Simulation summary

crystal & space group & system & method & remark & E_site at d = 0.3 Å from the fault center (cation-face side, hexagonal layer) [eV] & relative defect energy ΔE at a hexagonal (h) site 2.2 Å from the fault mid-plane towards the anion-polar face [eV] & segregation energy in a cubic-stacked layer 2.8 Å from the fault centre towards the cation face [eV] & segregation energy E_seg (negative if favorable) in locally cubic stacking, 4.7 Å from the fault center on the anion-face side [eV] & segregation energy E_seg (negative if favorable) in locally cubic stacking, 12.3 Å from the fault center on the anion-face side [eV] \\
\hline
aluminum nitride (AlN) & F4̄3m, cubic & As_Al at the ISF on the (111) plane, q = 0, with respect to the same defect in the bulk & r2SCAN (VASP) & not checked against measurements; a lower structure may be missing & 0.124 & 0.051 & 0.111 & -0.159 & -0.001 \\